Calculated properties

Within DFT (r2SCAN), the recoil ejection of CuO from the surface of O-modified Cu(111) (9.1 O nm⁻² added to the bare surface) (whole CuO group kicked away from the surface along its normal, ligands shared with neighbours included, 6 Cu-Cu, 1 Cu-O and 2 O-Cu surface bonds, Cu 0.75 Å below the topmost atom, 0.66 nm² slab cell at 0 K) (remark: this method missed its lab check on differences between elements' cohesive energies) is found to have an unrelaxed removal energy of neutral CuO (all atoms fixed) of 7.71 eV.
A Ru interstitial defect in hexagonal germanium dioxide was studied in hybrid DFT (HSE06) (remark: a lower state may be missing; this method missed its lab check on levels), where its E$_{ZPL}$ (electron capture, initial charge +3) equals 3.50 eV, its E$_{rel}$ (e⁻ capture at q = +3) equals 1.31 eV, its PL peak position for radiative electron capture by the +3 charge state equals 2.18 eV and its luminescence band width at 300 K for capture of an electron by the defect with charge +3 equals 0.71 eV.